Simulation summary

Na2BeSnS4 in No. 82 | DD-r2SCANH with spin-orbit coupling | computed E_gap: 4.27 eV
NbRu2Be in No. 225 | r²SCAN | shear modulus μ: 85 GPa | tensile modulus: 228 GPa